Simulation summary

1. Cu2ZnCl4 (copper zinc chloride) (space group I-42m): EV93 average high-frequency dielectric constant 3.625, n_∞ (orientational average) 1.904
2. Na2Li2Cl3Br (space group P4/mmm): PBEsol average high-frequency dielectric constant 2.873, n_∞ (orientational average) 1.695, birefringence Δn (n_e − n_o) -0.001